Calculated properties

bare Ru(0001), C atom (bonded to H and 2 C, and to 2 Ru of the surface; one of 2 alike) of intact adsorbed (2,4-dimethylpentadienyl)(ethylcyclopentadienyl)ruthenium, coverage 0.99 per nm²
functional: r2SCAN+rVV10
remark: partly dissociated, with a bond stretched by over 18%
bond length C-H: 1.17 Å
shortest bond length C-C: 1.46 Å
longest bond length C-C: 1.49 Å
shortest bond length C-Ru (to the surface): 2.17 Å
longest bond length C-Ru (to the surface): 2.25 Å
height above the adsorbate-free surface's top heavy atom: 1.8 Å